crystal; symmetry; functional; result
terbium manganese silicide (TbMn₂Si₂); I4/mmm; r²SCAN; "dNN(Si–Si) 2.40 Å; shortest Mn–Si bond length 2.45 Å; shortest Tb–Si bond length 3.05 Å"
Ca3LaAu4; Im-3m; r²SCAN; cell volume per atom 24.3 Å3/atom
TlMgRuF6; Cm; r²SCAN; magnetic moment 0.00 μB/atom
AmClF; P4/nmm; r²SCAN; formation energy -3.23 eV/atom
Zr2ZnGe2; C2/m; r²SCAN; "shortest Zn–Ge bond length 2.46 Å; shortest Zr–Ge bond length 2.78 Å"
nickel palladium gallium fluoride (NiPdGaF₆); C2/c; r2SCAN+U; conduction-band effective mass 6.80 mₑ
barium strontium copper oxide (BaSrCu₂O₄); P4/mmm; HSE; max. abs. magnetic moment per Cu atom (within atomic spheres) 0.64 Bohr magnetons
Ca₃BCNCl₂; Pnma; r2SCAN shifted to the HSE06 gap; "static refractive index n(0) 2.02; electronic dielectric constant 4.07; n(589 nm) 2.10; optical anisotropy Δn in the long-wavelength limit 0.186; optical anisotropy Δn (589 nm) 0.243; Vd 15"